Task: estimate the HSE06 result for the Rh_Zn defect in wurtzite zinc monoxide (P63mc, No. 186) (charge state 0, 3 unpaired spins).
Answer: on-site force constant of Rh (softest direction) 8.7 eV/Å², on-site force constant of Rh (intermediate direction) 9.8 eV/Å² and on-site force constant of Rh (stiffest direction) 9.8 eV/Å²